Computed values

Q: What does r²SCAN+rVV10 give for NiNb8PTe8 [Pba2]?
A: The maximum Drude plasma frequency is 3.04 eV and the plasma frequency anisotropy ωp,max/ωp,mid is 4.8.

Task: estimate the r²SCAN, with independent particles result for HfRhIr2 [P4/mmm].
Answer: extinction coefficient k of the film at 193 nm 2.46, refractive index n of the film at 193 nm 1.33 and film thickness required to reach an optical density of 3 at 193 nm 45 nm

Q: What does r2SCAN give for Ti2Ni2Cd [P4/mbm]?
A: The spin polarization of the current (negative for minority spin) is 0.00 %, the minimum plasma frequency over all directions is 2.91 eV, the maximum directional plasma frequency ωp,max is 5.16 eV, the ρλ product is 13.1 10⁻¹⁶ Ω m², the product of bulk resistivity and mean free path along the most favourable axis is 7.6 10⁻¹⁶ Ω m² and the product of bulk resistivity and mean free path along the least favourable axis is 20.4 10⁻¹⁶ Ω m².

Task: estimate the r²SCAN+rVV10 result for KSbSe2 [Cc].
Answer: density ρ 3.97 g/cc, energy above the convex hull of competing phases 33 meV/atom and cohesive energy (E_coh) 3.06 eV per atom

Task: estimate the r2SCAN result for the (110) surface plane of NaTh2Si6N11 [P4bm] (remark: may be polar).
Answer: surface energy per unit area 1.96 J m⁻²

Q: What does r2SCAN give for Tl2HfSi3O9 [P6_3/m]?
A: The magnetization M is 0.00 Bohr magnetons per atom.

Task: estimate the phonons alone in r²SCAN, at 300 K result for CuPdTe2 [P-3m1].
Answer: r2SCAN electron mean free path at room temperature 5.9 nm

Q: What does optB86b-vdW give for CsK8Br [P4/nmm]?
A: The heat of formation is -0.36 eV per atom.

Task: estimate the r2SCAN result for Cu2Pt4SiB2S10 [P222_1].
Answer: incompressibility 109 GPa

Q: What does r2SCAN give for Tl2MgNiAl14F48 [R3m]?
A: The incompressibility is 76 GPa.

Task: estimate the r2SCAN result for Li18ZnNi3Mn4(CO3)8F18 [P3].
Answer: incompressibility 96 GPa

Task: estimate the r²SCAN+rVV10 result for Sr15LaBi12Br4 [C222_1].
Answer: cell volume per atom 35.8 A^3/atom

Q: What does r²SCAN+rVV10 give for ScSiSe3 [P-31m]?
A: The cell volume per atom is 24.4 A^3/atom.

Q: What does DD-RSH-CAM with spin-orbit coupling give for HfNbO3N [P2_1]?
A: The theoretical band gap is 4.12 eV.

Task: estimate the r2SCAN result for Cs5TlSc2(BO3)4 [P-3m1].
Answer: modulus of rigidity (G) 34 GPa and modulus of elasticity 87 GPa

Task: estimate the HSE06 result for Ag3Sn2Ge3As6 [I-43m].
Answer: theoretical Eg^dir 0.49 eV

Task: estimate the r²SCAN+rVV10 result for the (10-17) surface plane of Ag2Mg2CdSe4 [R-3m].
Answer: valence band maximum below the vacuum level 5.53 eV

Q: What does r²SCAN+U+rVV10 give for O1-NiO2 [P-3m1]?
A: The modulus of rigidity (G) is 54 GPa and the modulus of elasticity is 134 GPa.

Q: What does r2SCAN give for the (10-1) surface plane of Cs4Te3O9 [C2]?
A: The valence band maximum below the vacuum level is 5.30 eV.

Q: What does r²SCAN+U give for the (111) surface plane of Ba2NiTeO6 [Fm-3m]?
A: The surface energy per unit area is 1.00 J m⁻².

Task: estimate the r2SCAN result for Ni3InGa2 [P6/mmm] (spin-orbit: if heavy).
Answer: r2SCAN square-wire resistivity ρ (w = 8 nm, T = 300 K, any SOC correction included) 7.6 μΩ·cm

Q: What does r2SCAN give for the (101) surface plane of Nb2V2C3 [C2/m]?
A: The work function is 3.61 eV.

Q: What does r2SCAN give for the (001) surface plane of YbZrSb [P4/nmm]?
A: The work function is 2.47 eV.

Q: What does r²SCAN+rVV10 give for the (01-15) surface plane of MgSeS [R3m]?
A: The surface energy per unit area is 0.56 J m⁻².